First-principles data

Q: What does a calculation of effective masses (r2SCAN on HSE06's structure, without spin-orbit coupling) give for rhombohedral InKO2 (space group No. 166)?
A: The average effective mass of holes with the r²SCAN functional is 2.12 mₑ, the conduction-band density of states effective mass is 0.33 mₑ, the lightest principal electron mass is 0.30 mₑ, the maximum directional electron effective mass is 0.41 mₑ, the vertical energy gap from the conduction band edge to the next band up is 3.79 eV and the hole density-of-states effective mass is 10.66 mₑ.

Q: What does a calculation of effective masses (r2SCAN on HSE06's structure, without spin-orbit coupling) give for rhombohedral LuRbO2 (space group No. 166)?
A: The average effective mass of holes with the r²SCAN functional is 1.90 mₑ, the conduction-band density of states effective mass is 1.28 mₑ, the lightest principal electron mass is 0.53 mₑ, the maximum directional electron effective mass is 0.66 mₑ, the vertical energy gap from the conduction band edge to the next band up is 2.82 eV and the hole density-of-states effective mass is 3.92 mₑ.